Simulation summary

A N(O) center (next to 1 Ru and 2 W) in RuWO5 (space group Amm2) (ε_biaxial = -0.75%, strain plane (100) in the ordered-cell basis, N doping level 10%) was studied in DFT-PBEsol, where its a-axis lattice constant equals 3.741 Å, its lattice parameter b equals 3.880 Å, its lattice parameter c equals 12.20 Å, its mean distance between the dopant and its 3 nearest neighbours equals 1.953 Å and its lattice volume change on a per-atom basis equals 0.117 %. A Se(O) center in SbFeO2F2 (space group C2/c) (1 in every 12 substituted) was studied in DFT-HSE06, where its calculated largest gap near EF equals 1.793 eV, its calculated E_gap (HOMO-LUMO) equals 1.793 eV, its total magnetization of the cell equals 0.000 μB and its maximum spin magnetic moment on a single atom equals 4.224 μB. Within DFT-r2SCAN, a film with its surfaces parallel to the (100) planes of Fe2Pd3Ni (~12 Å thick ({112} of the parent tetragonal lattice), outermost Fe replaced by Co) (remark: doubtful: the cell isn't fully relaxed) is found to have a vacuum work function of 4.41 eV. A neutral Si(Ti) center (site 1 of 2) in HfTi2SiO8 (space group Imm2) (48-site supercell) was studied in DFT-r2SCAN (remark: doubtful: the cell's symmetry or starting geometry may have kept it from a lower structure), where its average outward relaxation of the first-neighbor shell around the defect equals -0.129 Å and its largest host-atom relaxation distance equals 0.152 Å. the Mn3Fe4 (100) surface (space group C2/m) (film thickness 8.0 Å) was studied in DFT-HSE06, where its net magnetic moment μ equals 3.24 μ_B/atom. Within DFT-PBEsol, the (110) surface of Fe5CoPt4 (space group Pmmm) (8.6 Å film) is found to have a ⟨dNN⟩ of 2.536 Å, a slab thickness d between the centres of the outermost atoms of 6.537 Å and a closest atom–atom distance of 2.396 Å. Within DFT (LDA), Ti6As2O (space group C2/m) (remark: doubtful: it includes the strain energy of another functional's geometry) is found to have a formation energy of -1.29 eV/atom. Sc substituting for Ti in TiAuAl (space group F-43m) (1 in 8) was studied in DFT-r2SCAN, where its total magnetization of the cell equals 1 μB and its maximum spin magnetic moment on a single atom equals 0.127 μB. Within DFT-PBEsol, the SrAg2Zn (11-20) surface (space group R-3m) (film thickness 9.1 Å) is found to have a vacuum work function of 3.62 eV. Within WC, the (100) surface of MgCdZn4O6 (space group C2/m) (19.5 Å film) is found to have an E_vac − E_CBM of 4.49 eV. D019 Fe3Ga was studied in DFT-r2SCAN, where its a-axis lattice constant equals 5.162 Å and its lattice parameter c equals 4.226 Å. A 2D form of HfTiTe4 (space group P2/m) (2 layers thick) was studied in DFT-r2SCAN, where its vacuum work function equals 4.95 eV. W2Mo2RuRhCo10 (space group Imm2) was studied in vdW-DF2, where its average DOS within approximately ±0.4 eV of the Fermi level equals 0.883 states/eV per atom, its spin polarization near the Fermi level equals -0.45 % and its maximum spin magnetic moment on a single atom equals 0.348 μB. Y6AuAg5 (space group P2/m) was studied in DFT-PBEsol (remark: doubtful: it relaxed to a cell whose proportions differ from the given one's by over 8%), where its mean atomic volume equals 22.9 Å^3/atom. Cs2CdNiF6 (space group Fm-3m) was studied in DFT-HSE06 (remark: not the ground state), where its bulk modulus B0 equals 67 GPa. In substituting for Al in Ag2TlAlS4 (space group I-4) (1 in 4) was studied in MS-PBEl (remark: doubtful: it includes the strain energy of another functional's geometry), where its energy of substitution equals 1.54 eV. Ba2SrIn2As4 (space group C2/m) was studied in DFT-HSE06, where its average nearest-neighbor distance for arsenic atoms equals 2.657 Å. Within DFT-PBEsol, a Co(Ni) center (next to 3 Al, 7 Ni and 2 Zn) in Ni4ZnAl (space group C2/m) (1 in every 24 substituted) is found to have an average DOS within approximately ±0.4 eV of the Fermi level of 1.053 states/eV per atom, a spin polarization near the Fermi level of -10.74 %, a total magnetization of the cell of 2.197 μB and a maximum spin magnetic moment on a single atom of 1.248 μB. N substituting for S (site 3 of 3) in TeS (space group P1) (1 in 12) was studied in BLYP (remark: doubtful), where its total magnetization of the cell equals 0.428 μB and its maximum spin magnetic moment on a single atom equals 0.080 μB. Within WC, the Sc3Pt3CuGe2 (10-10) surface (space group P-62m) (film thickness 22.7 Å) is found to have an average DOS within approximately ±0.2 eV of the Fermi level of 0.585 states/eV per atom. Within PET-OMAD-S (machine-learned potential), a neutral V(Mg) center in MgRh2Pt (space group P4/mmm) (32-atom supercell, elemental reference states) is found to have a formation energy of 3.08 eV. Within DFT-HSE06, a neutral V(O) center (site 2 of 3) in ScMoO4F (space group C2/m) (28-site supercell) is found to have a calculated largest gap near EF of 2.804 eV and a calculated E_gap (HOMO-LUMO) of 2.357 eV. Within vdW-DF2, a B(Ge) center in Be2Ge2PAs3 (space group C2) (1 in every 8 substituted) (remark: doubtful: it includes the strain energy of another functional's geometry) is found to have an energy of substitution of 0.97 eV. The (11-20) surface of Sr6Pt2Au (space group P-31m) (7.4 Å film) was studied in r2SCAN+SOC, where its vacuum work function equals 2.55 eV. An In(Fe) center in LiFeMoO4Cl (space group P2_1/m) (1 in every 4 substituted) was studied in DFT-HSE06, where its calculated E_gap (HOMO-LUMO) equals 0.661 eV, its total magnetization of the cell equals 11 μB and its maximum spin magnetic moment on a single atom equals 3.556 μB. Within DFT-r2SCAN, Sr6Hg4SnGe3 (space group C2) (remark: doubtful: it includes the strain energy of another functional's geometry) is found to have a mixing energy relative to Sr3Hg2Sn2 and Sr3Hg2Ge2 in the Immm structure of 3.220 meV per atom. In2TeSe (space group P6_3mc) was studied in MACE-MPA-0+D3(BJ) (machine-learned potential), where its lowest zone-centre optic mode frequency (negative when imaginary) equals 13.63 cm^-1. Within DFT-PBEsol, a neutral V(Pd) center in TaRuPtPd (space group Pmmm) (32-atom supercell, elemental reference states) is found to have a formation energy of 2.59 eV. Within DFT-HSE06, Y5SbBi4 (space group Immm) is found to have an average DOS within approximately ±0.2 eV of the Fermi level of 0.099 states/eV per atom. Within DFT-r2SCAN, a neutral V(Se) center in a sheet of SnZnSeTe (36-site supercell) (remark: doubtful) is found to have a vacuum work function of 4.67 eV. the Au3Cu2 (001) surface (space group C2/m) (film thickness 4.5 Å) was studied in PET-MAD-S 1.6 (machine-learned potential), where its specific surface energy equals 1.27 J m-2. In experiments on Cu0.4Au0.6 (alloy), the mean surface energy is 0.91 J/m² (1123 K). the Nb2TiC3 (010) surface (space group C2/m) (film thickness 4.7 Å) was studied in WC, where its vacuum work function equals 3.98 eV.